{"formula": "strontium stannate", "sg": "P21/m", "case": "P atom occupying an O lattice site (P_{O}) (site 2 of 3), sublattice concentration 1/18", "xc": "MS-B86bl", "net spin magnetic moment per cell [μB]": 1, "max. atomic spin moment m_s [μB]": 0.317}
{"formula": "Sr4RuGaO8", "sg": "Cmmm", "case": "Na atom occupying a Sr lattice site (Na_{Sr}) (site 2 of 2), Na doping level: 12.5%", "xc": "r²SCAN+D3(BJ)-ATM", "remark": "not the ground state", "net spin magnetic moment per cell [μB]": 5, "max. atomic spin moment m_s [μB]": 1.456}